{"formula": "β-LiPb", "expt.": "a = 3.52 Å (CsCl type)", "xc": "DFT (PBEsol)", "remark": "the lattice has imaginary phonons at 295 K in one or more functionals", "lattice constant a [Å]": 3.512}
{"formula": "HfO2:(Lu,Ta) in the polar Pca2₁ phase, on 6.25% and 6.25% of cation sites respectively", "case": "fully relaxed, single Hf28Lu2Ta2O64 SQS", "xc": "r²SCAN+rVV10", "mean static permittivity (at fixed strain)": 21.4, "static permittivity along the long axis a (at fixed strain)": 19.1, "static permittivity along b (at fixed strain)": 23.4, "static permittivity along the polar axis c (at fixed strain)": 21.6}
{"formula": "m-HfO2 (-111) slab in vacuum (P21/c, 6 cation layers)", "case": "clean surfaces, 2 Al substituting for Hf and 1 O vacancy per 44 Å² cell, dopants in the subsurface (second) cation layer", "xc": "r²SCAN+rVV10", "remark": "not checked against measurements; the k-mesh can miss a band edge", "ionisation energy (face near the dopants) [eV]": 6.56, "ionisation energy (far face) [eV]": 6.84, "electron affinity (face near the dopants) [eV]": 2.26, "electron affinity (far face) [eV]": 2.54, "calculated band gap (counting any surface states) [eV]": 4.30}
{"formula": "α-cristobalite SiO2(101) with 4.9 single silanols per nm²", "case": "band of the Si-O stretch of OH bonded to Si (mixed with the motion of the slab's own bonds; the higher in wavenumber of 2 such; one mode per cell) at the reacting site after the step O-H* + SiMe2(NMe2)2 → O-SiMe(NMe2)2* + CH4, 1.6 nm² cell", "xc": "DFT (PBEsol)", "remark": "such values missed their lab check in r2SCAN+rVV10; the product may have lower forms", "harmonic wavenumber [cm-1]": 943}
{"formula": "sodium–phosphorus neutral-atom pair in isolation", "case": "lowest state found, impact parameter b = 0, vs. Ecm", "xc": "scalar-relativistic MP2", "remark": "not checked against measurements", "distance of closest approach (at 1 eV) [Å]": 1.964, "distance of closest approach (at 3 eV) [Å]": 1.767, "distance of closest approach (at 10 eV) [Å]": 1.415, "distance of closest approach (at 30 eV) [Å]": 1.077, "distance of closest approach (at 100 eV) [Å]": 0.794, "distance of closest approach (at 300 eV) [Å]": 0.586}
{"formula": "tetragonal P42/nmc ZrO2 with Ge substituting 6.25% of the cations", "case": "fully relaxed, single Zr30Ge2O64 SQS", "xc": "hybrid DFT (HSE06)", "remark": "not checked against measurements", "shortest edge of the pseudocubic cell [Å]": 5.066, "middle edge of the pseudocubic cell [Å]": 5.066, "longest edge of the pseudocubic cell [Å]": 5.211}
{"formula": "planar-constrained hexagonal h-AlN with 16.7% of the cations replaced by B", "case": "in-plane lattice fixed to that of wurtzite (0001) at +2% biaxial strain, one Al40B8N48 special quasirandom structure", "xc": "DFT (r2SCAN)", "remark": "not checked against measurements", "lattice constant a [Å]": 3.082, "lattice constant c [Å]": 4.650}
{"formula": "H2S adsorbed on a free monolayer of WSe2", "case": "coverage 0.66 per nm², intact", "xc": "r²SCAN+rVV10", "shortest nonbonded distance from adsorbate S to surface Se [Å]": 3.58, "largest change in S-H bond length on adsorption [Å]": 0.002}